BEEF-vdW on rev-vdW-DF2 geometries run on unmodified copper (111), ordered monolayer of the alkyne C20H38 (R-C≡CH → RCC* + ½ H2, R = octadecyl), 3.64 molecules per nm², 1 per cell (remark: this kind of calculation missed its lab check; such changes were mostly too negative) finished: change in work function on coating = -1.65 eV
optB88-vdW on rev-vdW-DF2 geometries run on unmodified tungsten (110), ordered monolayer of the sulfonic acid C12H26O3S (R-SO3H → RSO3* + ½ H2, R = dodecyl), 4.04 molecules per nm², 2 per cell (remark: this kind of calculation missed its lab check; such changes were mostly too negative; noisy by about 0.05 eV) finished: change in work function on coating = -3.24 eV
BEEF-vdW on rev-vdW-DF2 geometries run on bare (111) surface of Cu₂O, ordered monolayer of the phosphonic acid C10H6F17O3P (R-PO(OH)2 → RPO3H* + H*, R = 1H,1H,2H,2H-perfluorodecyl, H* on a surface anion), 3.23 molecules per nm², 1 per cell (remark: this kind of calculation missed its lab check; such changes were mostly too negative; a non-stoichiometric surface may be more stable; includes a rearrangement of the surface) finished: change in work function on coating (the step in the vacuum level, with no band bending) = 0.42 eV
optB88-vdW on rev-vdW-DF2 geometries run on unmodified ruthenium (0001), ordered monolayer of the phosphonic acid C12H11O3P (R-PO(OH)2 → RPO3H* + ½ H2, R = biphenyl-4-yl), 3.97 molecules per nm², 2 per cell (remark: this kind of calculation missed its lab check; such changes were mostly too negative; noisy by about 0.05 eV) finished: change in work function on coating = -2.64 eV
optB88-vdW on rev-vdW-DF2 geometries run on hydroxylated α-Al2O3(0001), with 15.3 bridging OH per nm², ordered monolayer of the aminosilane C14H16F17NSi (O-H* + R-SiMe2(NMe2) → O-SiMe2R* + HNMe2, R = 1H,1H,2H,2H-perfluorodecyl), 2.56 molecules per nm², 2 per cell (remark: this kind of calculation missed its lab check; such changes were mostly too negative) finished: change in work function on coating (the step in the vacuum level, with no band bending) = 1.19 eV
r2SCAN+rVV10 on rev-vdW-DF2 geometries run on clean (1̄11) surface of monoclinic HfO₂, ordered monolayer of the sulfonic acid C8H18O3S (R-SO3H → RSO3* + H*, R = octyl, H* on a surface anion), 2.29 molecules per nm², 1 per cell (remark: this kind of calculation missed its lab check; such changes were mostly too negative) finished: change in work function on coating (the step in the vacuum level, with no band bending) = -1.33 eV
r2SCAN+rVV10 on rev-vdW-DF2 geometries run on unmodified silver (111), ordered monolayer of the thiol C4H10S (R-SH → RS* + ½ H2, R = butyl), 3.97 molecules per nm², 2 per cell (remark: this kind of calculation missed its lab check; without the metal adatoms that real thiolates bind; such changes were mostly too negative) finished: change in work function on coating = -0.50 eV
rev-vdW-DF2 run on clean (001) surface of monoclinic WO₃, ordered monolayer of the carboxylic acid C9H18O2 (R-COOH → RCOO* + H*, R = octyl, H* on a surface anion), 3.69 molecules per nm², 2 per cell (remark: this kind of calculation missed its lab check; such changes were mostly too negative; protons moved, so the layer isn't quite the equation's product) finished: change in work function on coating (the step in the vacuum level, with no band bending) = -1.89 eV
BEEF-vdW on rev-vdW-DF2 geometries run on bare TiN(100), ordered monolayer of the phosphonic acid C4H11O3P (R-PO(OH)2 → RPO3H* + ½ H2, R = butyl), 3.2 molecules per nm², 2 per cell (remark: this kind of calculation missed its lab check; such changes were mostly too negative) finished: change in work function on coating = 0.48 eV
BEEF-vdW on rev-vdW-DF2 geometries run on unmodified cobalt (0001), ordered monolayer of the phosphonic acid C6H7O3P (R-PO(OH)2 → RPO3* + H2, R = phenyl), 4.76 molecules per nm², 2 per cell (remark: this kind of calculation missed its lab check; such changes were mostly too negative) finished: change in work function on coating = -1.70 eV
rev-vdW-DF2 run on clean (1̄11) surface of monoclinic ZrO₂, ordered monolayer of the thiol C2H6S (R-SH → RS* + H*, R = ethyl, H* on a surface anion), 2.25 molecules per nm², 1 per cell (remark: this kind of calculation missed its lab check; such changes were mostly too negative) finished: change in work function on coating (the step in the vacuum level, with no band bending) = -0.77 eV
BEEF-vdW on rev-vdW-DF2 geometries run on low-cristobalite SiO₂(101) with single (non-geminal) silanols at an areal density of 4.9 nm⁻², ordered monolayer of the aminosilane C6H17NSi (O-H* + R-SiMe2(NMe2) → O-SiMe2R* + HNMe2, R = ethyl), 2.45 molecules per nm², 2 per cell (remark: this kind of calculation missed its lab check; such changes were mostly too negative) finished: change in work function on coating (the step in the vacuum level, with no band bending) = -0.81 eV